Relaxed structures from a DFT study of these cases:
- the reaction Zn* + PMe3(g) → Zn(PMe3)* at the added Zn atom (originally bonded to 5 F) on ZnF2(110) with one added ZnF2 unit
- the reaction Zn(PMe3)* + 2 F* → ZnF2(PMe3)(g) at the added Zn atom (originally bonded to 5 F) on ZnF2(110) with one added ZnF2 unit
- the reaction Zn* + 2 F* → ZnF2(g) at the added Zn atom (originally bonded to 5 F) on ZnF2(110) with one added ZnF2 unit
- the reaction Zn* + 2 F* + PMe3(g) → ZnF2(PMe3)(g) at the added Zn atom (originally bonded to 5 F) on ZnF2(110) with one added ZnF2 unit
- the etch reaction ZnF2(s) + PMe3(g) → ZnF2(PMe3)(g) of bulk ZnF2 (P42/mnm)
- the added Zn atom (originally bonded to 5 F) carrying 1 PMe3 on ZnF2(110) with one added ZnF2 unit

They can include metastable forms and reference structures, such as a clean host or a free molecule. Learned potentials proposed many of the starting structures, and made any amorphous part.

A slab (C3F98H9PZn49), relaxed in r2SCAN+rVV10 with the first 40 atoms held:
160
Lattice="13.2354 0 0 6.6177 12.4841 0 0 0 30" pbc="T T F"
F 0.038 0 6
F 6.654 0 6
F 6.655 3.121 6
F 13.273 3.121 6
F 6.655 6.242 6
F 13.272 6.242 6
F 6.656 9.364 6
F 13.272 9.363 6
F 4.474 1.561 6.997
F 11.092 1.561 6.997
F 4.474 4.682 6.997
F 11.091 4.682 6.997
F 4.474 7.803 6.997
F 11.091 7.803 6.997
F 11.091 10.924 6.997
F 17.709 10.924 6.997
Zn 6.56 1.561 7.133
Zn 13.178 1.561 7.133
Zn 6.56 4.682 7.133
Zn 13.178 4.682 7.133
Zn 6.56 7.803 7.133
Zn 13.178 7.803 7.133
Zn 6.56 10.924 7.133
Zn 13.178 10.924 7.133
F 2.024 1.561 7.246
F 8.642 1.561 7.245
F 8.642 4.682 7.246
F 15.259 4.682 7.246
F 8.642 7.803 7.246
F 15.259 7.803 7.245
F 8.642 10.924 7.246
F 15.259 10.924 7.246
Zn 3.267 0 7.312
Zn 9.885 0 7.311
Zn 3.267 3.121 7.311
Zn 9.884 3.121 7.311
Zn 9.884 6.242 7.312
Zn 16.502 6.242 7.311
Zn 9.884 9.363 7.312
Zn 16.502 9.363 7.311
F 13.074 6.25 8.543
F 13.077 9.356 8.547
F 13.078 0.001 8.559
F 6.462 3.121 8.559
F 13.077 3.125 8.555
F 6.463 6.244 8.562
F 6.464 9.361 8.562
F 13.079 12.48 8.559
F 10.024 0.004 9.261
F 3.409 3.116 9.259
F 10.023 3.146 9.263
F 3.39 6.244 9.262
F 10.026 6.271 9.29
F 10.024 9.333 9.288
F 16.626 9.365 9.263
F 10.026 12.461 9.262
F 1.318 1.562 10.423
F 7.936 1.558 10.423
F 14.561 4.671 10.409
F 14.56 10.929 10.421
Zn 3.308 1.556 10.536
Zn 9.925 1.566 10.535
Zn 3.309 4.677 10.548
F 7.936 4.684 10.453
Zn 13.231 6.227 10.508
F 7.94 7.802 10.494
F 14.552 7.807 10.46
Zn 16.546 7.805 10.545
Zn 13.231 9.38 10.522
F 7.934 10.925 10.45
Zn 0.001 -0.001 10.563
Zn 6.618 0.008 10.565
Zn 6.621 3.123 10.562
Zn 13.235 3.111 10.557
Zn 9.927 4.706 10.59
Zn 6.618 6.242 10.563
Zn 6.62 9.364 10.563
Zn 9.926 10.902 10.584
Zn 16.545 10.93 10.553
F 5.295 1.56 10.675
F 11.912 1.561 10.673
F 5.288 4.675 10.659
F 11.927 4.673 10.673
F 5.288 7.803 10.658
Zn 9.93 7.802 10.68
F 11.945 7.806 10.729
F 11.926 10.928 10.678
F 18.523 10.931 10.661
F 3.196 0.027 11.826
F 3.201 3.125 11.85
F 9.815 3.094 11.827
F 16.45 6.242 11.847
F 9.87 6.21 11.923
F 9.856 9.399 11.913
F 16.451 9.363 11.852
F 16.436 12.482 11.853
F 13.485 6.169 12.506
F 13.484 9.433 12.542
F 0.121 0.025 12.567
F 6.81 0.013 12.572
F 6.747 3.099 12.562
F 13.426 3.099 12.569
F 6.68 6.212 12.558
F 6.681 9.394 12.557
F 11.327 7.82 13.71
Zn 13.363 7.79 13.68
F 11.258 11.002 13.748
Zn 3.356 0.023 13.775
Zn 3.325 3.13 13.797
Zn 9.972 3.099 13.776
F 11.262 4.598 13.76
Zn 3.398 6.234 13.784
Zn 16.626 9.367 13.791
Zn 16.548 12.473 13.801
F 11.207 1.546 13.898
F 4.592 1.575 13.89
F 4.586 4.658 13.903
F 4.596 7.801 13.915
F 8.713 7.805 13.869
Zn 9.943 9.396 13.938
F 17.809 10.949 13.902
Zn 6.667 1.546 13.997
Zn 13.283 1.569 14.006
Zn 6.69 4.666 13.987
Zn 13.27 4.671 13.953
Zn 9.967 6.221 13.956
Zn 6.707 7.802 13.978
Zn 6.678 10.942 13.99
Zn 13.258 10.912 13.995
F 8.726 11.02 14.047
F 8.75 1.533 14.143
F 2.133 1.588 14.142
F 8.738 4.597 14.054
F 15.382 7.8 14.102
F 15.365 4.723 14.159
F 15.352 10.869 14.174
F 13.178 0.016 15.148
F 6.568 3.102 15.137
F 6.579 6.234 15.119
F 13.189 6.342 15.062
F 13.119 9.21 15.12
F 6.563 9.37 15.116
F 13.231 3.157 15.161
F 13.223 12.45 15.153
F 10.409 6.411 15.814
F 10.37 9.291 15.82
Zn 11.632 7.902 16.103
H 14.969 7.169 16.685
H 13.108 4.986 17.208
H 14.816 8.707 17.544
C 14.671 7.63 17.626
P 12.915 7.279 17.891
C 12.788 5.488 18.121
H 11.746 5.224 18.304
H 15.277 7.236 18.444
H 13.404 5.16 18.96
C 12.517 8.004 19.506
H 12.63 9.087 19.459
H 11.482 7.777 19.761
H 13.174 7.606 20.281

A slab (C3F98H9PZn49), relaxed in r2SCAN+rVV10 with the first 40 atoms held:
160
Lattice="13.2354 0 0 6.6177 12.4841 0 0 0 30" pbc="T T F"
F 0.038 0 6
F 6.654 0 6
F 6.655 3.121 6
F 13.273 3.121 6
F 6.655 6.242 6
F 13.272 6.242 6
F 6.656 9.364 6
F 13.272 9.363 6
F 4.474 1.561 6.997
F 11.092 1.561 6.997
F 4.474 4.682 6.997
F 11.091 4.682 6.997
F 4.474 7.803 6.997
F 11.091 7.803 6.997
F 11.091 10.924 6.997
F 17.709 10.924 6.997
Zn 6.56 1.561 7.133
Zn 13.178 1.561 7.133
Zn 6.56 4.682 7.133
Zn 13.178 4.682 7.133
Zn 6.56 7.803 7.133
Zn 13.178 7.803 7.133
Zn 6.56 10.924 7.133
Zn 13.178 10.924 7.133
F 2.024 1.561 7.246
F 8.642 1.561 7.245
F 8.642 4.682 7.246
F 15.259 4.682 7.246
F 8.642 7.803 7.246
F 15.259 7.803 7.245
F 8.642 10.924 7.246
F 15.259 10.924 7.246
Zn 3.267 0 7.312
Zn 9.885 0 7.311
Zn 3.267 3.121 7.311
Zn 9.884 3.121 7.311
Zn 9.884 6.242 7.312
Zn 16.502 6.242 7.311
Zn 9.884 9.363 7.312
Zn 16.502 9.363 7.311
F 13.076 6.252 8.543
F 13.077 9.354 8.547
F 13.079 0.001 8.559
F 6.461 3.121 8.558
F 13.077 3.125 8.556
F 6.463 6.245 8.562
F 6.463 9.361 8.562
F 13.079 12.479 8.559
F 10.023 0.004 9.261
F 3.407 3.116 9.26
F 10.022 3.144 9.262
F 3.384 6.245 9.264
F 10.026 6.274 9.289
F 10.025 9.333 9.289
F 16.62 9.363 9.264
F 10.023 12.462 9.263
F 1.317 1.562 10.427
F 7.935 1.559 10.424
F 14.561 4.671 10.409
F 14.559 10.93 10.421
Zn 3.307 1.557 10.537
Zn 9.924 1.565 10.535
Zn 3.309 4.677 10.549
F 7.933 4.684 10.453
Zn 13.229 6.223 10.506
F 7.938 7.803 10.498
F 14.549 7.807 10.478
Zn 16.545 7.804 10.55
Zn 13.228 9.383 10.517
F 7.932 10.922 10.453
Zn 6.617 0.01 10.565
Zn 6.619 3.123 10.562
Zn 13.235 3.111 10.562
Zn 9.924 4.704 10.586
Zn 6.616 6.243 10.564
Zn 6.616 9.364 10.563
Zn 9.924 10.902 10.585
Zn 16.544 10.929 10.552
Zn 6.618 12.483 10.563
F 5.294 1.561 10.675
F 11.911 1.561 10.675
F 5.286 4.675 10.656
F 11.925 4.672 10.67
F 5.286 7.804 10.657
Zn 9.929 7.803 10.681
F 11.946 7.804 10.734
F 11.925 10.93 10.675
F 18.522 10.931 10.659
F 3.194 0.028 11.827
F 9.812 3.093 11.825
F 3.201 3.127 11.852
F 9.862 6.207 11.917
F 16.457 6.24 11.851
F 9.856 9.401 11.914
F 16.46 9.365 11.854
F 16.437 12.48 11.854
F 13.486 6.15 12.507
F 13.477 9.449 12.538
F 0.117 0.021 12.566
F 6.807 0.019 12.571
F 6.74 3.101 12.564
F 13.424 3.099 12.574
F 6.667 6.214 12.56
F 6.665 9.393 12.562
Zn 13.368 7.791 13.638
F 11.332 7.814 13.678
F 11.261 11.005 13.748
Zn 3.353 0.024 13.776
Zn 3.322 3.132 13.8
Zn 9.972 3.097 13.773
F 11.262 4.597 13.75
Zn 3.385 6.236 13.79
Zn 16.623 9.367 13.794
Zn 16.543 12.471 13.802
F 11.204 1.543 13.899
F 4.588 1.575 13.893
F 4.578 4.662 13.92
Zn 9.957 6.22 13.946
F 8.712 7.807 13.859
Zn 9.946 9.393 13.944
F 17.804 10.948 13.925
Zn 6.665 1.546 13.994
Zn 13.281 1.574 14.003
Zn 6.686 4.664 13.991
Zn 13.262 4.68 13.975
F 4.59 7.8 13.951
Zn 6.705 7.804 13.982
Zn 6.679 10.943 13.99
Zn 13.253 10.914 14
F 8.73 11.019 14.05
F 8.748 1.533 14.145
F 2.13 1.593 14.144
F 8.736 4.59 14.051
F 15.371 7.804 14.064
F 15.352 4.725 14.167
F 15.34 10.869 14.164
F 13.183 0.021 15.145
F 6.565 3.1 15.14
F 6.603 6.233 15.124
F 13.158 6.382 15.067
F 13.12 9.184 15.121
F 6.587 9.373 15.121
F 13.212 3.158 15.166
F 13.222 12.451 15.154
F 10.413 6.389 15.796
F 10.411 9.263 15.807
Zn 11.722 7.876 16.036
H 12.185 4.826 17.362
H 13.846 5.388 17.482
C 12.879 5.392 17.983
P 12.277 7.094 18.126
H 10.02 6.418 18.51
H 14.435 8 18.69
H 12.967 4.924 18.965
C 10.749 6.979 19.095
C 13.467 7.956 19.189
H 10.348 7.978 19.269
H 13.126 8.976 19.365
H 10.922 6.481 20.051
H 13.578 7.441 20.145

A slab (C3F98H9PZn49), relaxed in r2SCAN+rVV10 with the first 40 atoms held:
160
Lattice="13.2354 0 0 6.6177 12.4841 0 0 0 30" pbc="T T F"
F 0.038 0 6
F 6.654 0 6
F 6.655 3.121 6
F 13.273 3.121 6
F 6.655 6.242 6
F 13.272 6.242 6
F 6.656 9.364 6
F 13.272 9.363 6
F 4.474 1.561 6.997
F 11.092 1.561 6.997
F 4.474 4.682 6.997
F 11.091 4.682 6.997
F 4.474 7.803 6.997
F 11.091 7.803 6.997
F 11.091 10.924 6.997
F 17.709 10.924 6.997
Zn 6.56 1.561 7.133
Zn 13.178 1.561 7.133
Zn 6.56 4.682 7.133
Zn 13.178 4.682 7.133
Zn 6.56 7.803 7.133
Zn 13.178 7.803 7.133
Zn 6.56 10.924 7.133
Zn 13.178 10.924 7.133
F 2.024 1.561 7.246
F 8.642 1.561 7.245
F 8.642 4.682 7.246
F 15.259 4.682 7.246
F 8.642 7.803 7.246
F 15.259 7.803 7.245
F 8.642 10.924 7.246
F 15.259 10.924 7.246
Zn 3.267 0 7.312
Zn 9.885 0 7.311
Zn 3.267 3.121 7.311
Zn 9.884 3.121 7.311
Zn 9.884 6.242 7.312
Zn 16.502 6.242 7.311
Zn 9.884 9.363 7.312
Zn 16.502 9.363 7.311
F 13.077 6.251 8.547
F 13.074 9.356 8.543
F 13.08 0 8.559
F 6.461 3.121 8.559
F 13.078 3.126 8.558
F 6.464 6.245 8.562
F 6.463 9.361 8.562
F 13.076 12.481 8.555
F 10.029 0.007 9.259
F 3.408 3.118 9.261
F 10.028 3.145 9.262
F 3.392 6.241 9.263
F 10.026 6.274 9.288
F 10.027 9.334 9.29
F 16.627 9.363 9.262
F 10.025 12.46 9.263
F 1.32 1.564 10.422
F 7.937 1.561 10.422
F 7.935 4.682 10.45
F 14.562 4.676 10.42
F 14.562 10.935 10.408
Zn 3.309 1.556 10.536
Zn 9.928 1.567 10.536
Zn 13.232 6.226 10.52
F 7.941 7.804 10.494
F 14.554 7.799 10.461
Zn 16.548 7.801 10.545
Zn 13.232 9.379 10.507
F 7.937 10.922 10.452
Zn 16.546 10.93 10.547
Zn 0.005 -0.001 10.563
Zn 6.619 0.011 10.557
Zn 6.62 3.124 10.563
Zn 13.237 3.113 10.565
Zn 3.311 4.676 10.552
Zn 9.927 4.705 10.583
Zn 6.62 6.242 10.562
Zn 6.619 9.364 10.562
Zn 9.928 10.9 10.59
F 5.296 1.561 10.675
F 11.915 1.561 10.678
F 5.289 4.675 10.662
F 11.928 4.678 10.679
F 5.289 7.803 10.66
Zn 9.931 7.805 10.681
F 11.946 7.801 10.731
F 11.928 10.933 10.674
F 18.525 10.932 10.662
F 3.197 0.028 11.828
F 9.814 3.095 11.826
F 16.453 9.364 11.845
F 16.437 12.481 11.849
F 3.203 3.125 11.854
F 9.857 6.207 11.913
F 16.453 6.242 11.851
F 9.869 9.398 11.924
F 13.487 6.172 12.539
F 13.487 9.439 12.505
F 0.134 0.022 12.564
F 6.811 0.023 12.569
F 6.741 3.099 12.568
F 13.43 3.107 12.571
F 6.683 6.212 12.558
F 6.681 9.392 12.559
F 11.262 4.604 13.748
F 11.329 7.787 13.703
Zn 13.362 7.815 13.675
Zn 3.356 0.023 13.776
Zn 3.318 3.134 13.802
Zn 9.978 3.098 13.774
Zn 3.39 6.24 13.79
Zn 16.635 9.371 13.781
F 11.265 11.007 13.758
Zn 16.565 12.476 13.797
F 11.213 1.547 13.889
F 4.593 1.575 13.897
F 4.576 4.659 13.909
Zn 9.947 6.211 13.94
F 4.598 7.805 13.916
F 8.717 7.801 13.872
F 17.824 10.948 13.906
Zn 6.669 1.552 14.008
Zn 13.289 1.576 13.998
F 8.732 4.587 14.049
Zn 6.683 4.665 13.989
Zn 13.261 4.693 13.994
Zn 6.71 7.804 13.976
Zn 9.971 9.385 13.959
Zn 6.693 10.941 13.99
Zn 13.273 10.935 13.951
F 8.755 1.533 14.142
F 2.137 1.59 14.145
F 15.382 7.806 14.095
F 8.743 11.009 14.065
F 15.353 4.736 14.173
F 15.368 10.882 14.158
F 13.188 0.021 15.139
F 6.564 3.106 15.146
F 6.574 6.235 15.115
F 13.124 6.396 15.117
F 13.189 9.263 15.061
F 6.583 9.37 15.119
F 13.226 3.156 15.154
F 13.235 12.447 15.161
F 10.38 6.318 15.822
F 10.419 9.194 15.817
Zn 11.641 7.708 16.109
H 14.982 8.417 16.616
H 13.12 10.606 17.208
H 14.833 6.864 17.449
C 14.708 7.942 17.557
P 12.964 8.307 17.88
C 12.858 10.095 18.135
H 15.344 8.311 18.364
H 11.832 10.361 18.389
H 13.529 10.413 18.936
H 12.731 6.481 19.437
C 12.618 7.564 19.5
H 11.592 7.786 19.794
H 13.302 7.954 20.255

A slab (C3F98H9PZn49), relaxed in r2SCAN+rVV10 with the first 40 atoms held:
160
Lattice="13.2354 0 0 6.6177 12.4841 0 0 0 30" pbc="T T F"
F 0.038 0 6
F 6.654 0 6
F 6.655 3.121 6
F 13.273 3.121 6
F 6.655 6.242 6
F 13.272 6.242 6
F 6.656 9.364 6
F 13.272 9.363 6
F 4.474 1.561 6.997
F 11.092 1.561 6.997
F 4.474 4.682 6.997
F 11.091 4.682 6.997
F 4.474 7.803 6.997
F 11.091 7.803 6.997
F 11.091 10.924 6.997
F 17.709 10.924 6.997
Zn 6.56 1.561 7.133
Zn 13.178 1.561 7.133
Zn 6.56 4.682 7.133
Zn 13.178 4.682 7.133
Zn 6.56 7.803 7.133
Zn 13.178 7.803 7.133
Zn 6.56 10.924 7.133
Zn 13.178 10.924 7.133
F 2.024 1.561 7.246
F 8.642 1.561 7.245
F 8.642 4.682 7.246
F 15.259 4.682 7.246
F 8.642 7.803 7.246
F 15.259 7.803 7.245
F 8.642 10.924 7.246
F 15.259 10.924 7.246
Zn 3.267 0 7.312
Zn 9.885 0 7.311
Zn 3.267 3.121 7.311
Zn 9.884 3.121 7.311
Zn 9.884 6.242 7.312
Zn 16.502 6.242 7.311
Zn 9.884 9.363 7.312
Zn 16.502 9.363 7.311
F 13.075 6.25 8.543
F 13.077 9.355 8.547
F 13.079 0 8.559
F 6.462 3.122 8.559
F 13.077 3.124 8.555
F 6.464 6.245 8.563
F 6.464 9.361 8.563
F 13.079 12.48 8.559
F 10.024 0.004 9.261
F 3.409 3.115 9.259
F 10.023 3.146 9.263
F 3.389 6.242 9.262
F 10.026 6.271 9.29
F 10.024 9.332 9.288
F 16.625 9.365 9.263
F 10.026 12.46 9.262
F 1.318 1.562 10.424
F 7.936 1.558 10.425
F 14.561 4.671 10.411
F 14.561 10.928 10.422
Zn 3.309 1.555 10.535
Zn 9.925 1.566 10.535
Zn 3.31 4.675 10.548
F 7.936 4.685 10.456
Zn 13.23 6.227 10.508
F 7.939 7.802 10.497
F 14.553 7.806 10.462
Zn 16.546 7.805 10.544
Zn 13.231 9.379 10.521
F 7.934 10.922 10.453
Zn 6.618 0.008 10.565
Zn 6.621 3.122 10.562
Zn 13.236 3.111 10.558
Zn 9.927 4.706 10.591
Zn 6.617 6.242 10.565
Zn 6.618 9.363 10.564
Zn 9.926 10.9 10.584
Zn 16.545 10.93 10.552
Zn 6.619 12.483 10.563
F 5.296 1.56 10.676
F 11.912 1.561 10.674
F 5.288 4.674 10.66
F 11.927 4.673 10.673
F 5.287 7.803 10.659
Zn 9.929 7.801 10.68
F 11.944 7.805 10.73
F 11.927 10.927 10.677
F 18.522 10.931 10.66
F 3.197 0.027 11.824
F 3.203 3.125 11.85
F 9.815 3.094 11.827
F 16.453 6.243 11.846
F 9.871 6.209 11.924
F 9.859 9.397 11.913
F 16.455 9.362 11.852
F 16.439 12.481 11.854
F 13.483 6.169 12.506
F 13.482 9.432 12.54
F 0.118 0.023 12.566
F 6.809 0.013 12.571
F 6.746 3.098 12.565
F 13.424 3.099 12.57
F 6.674 6.214 12.561
F 6.67 9.394 12.559
F 11.326 7.818 13.718
Zn 13.36 7.791 13.678
F 11.257 11.002 13.748
Zn 3.355 0.024 13.775
Zn 3.33 3.13 13.797
Zn 9.973 3.097 13.775
F 11.262 4.598 13.759
Zn 3.392 6.234 13.781
Zn 16.62 9.366 13.791
Zn 16.549 12.471 13.802
F 11.208 1.545 13.898
F 4.593 1.574 13.89
F 4.586 4.66 13.912
F 4.593 7.801 13.934
F 8.713 7.804 13.865
Zn 9.938 9.397 13.939
F 17.807 10.945 13.92
Zn 6.669 1.545 13.995
Zn 13.285 1.572 14.007
Zn 6.689 4.663 13.995
Zn 13.27 4.672 13.954
Zn 9.962 6.218 13.958
Zn 6.706 7.801 13.983
Zn 6.677 10.941 13.989
Zn 13.256 10.913 13.994
F 8.727 11.021 14.044
F 8.752 1.532 14.144
F 2.135 1.59 14.141
F 8.738 4.593 14.059
F 15.378 7.801 14.098
F 15.364 4.722 14.155
F 15.346 10.871 14.167
F 13.18 0.017 15.146
F 6.569 3.098 15.142
F 6.59 6.233 15.124
F 13.191 6.344 15.063
F 13.121 9.212 15.118
F 6.588 9.371 15.12
F 13.233 3.159 15.162
F 13.224 12.45 15.153
F 10.405 6.405 15.816
F 10.369 9.291 15.821
Zn 11.629 7.896 16.096
H 14.978 7.26 16.686
H 13.193 5.012 17.211
C 14.663 7.702 17.631
H 14.775 8.783 17.558
P 12.917 7.298 17.888
C 12.84 5.504 18.117
H 11.803 5.208 18.276
H 15.28 7.32 18.446
H 13.446 5.195 18.969
C 12.493 8.008 19.504
H 12.568 9.094 19.458
H 11.466 7.746 19.757
H 13.162 7.632 20.279
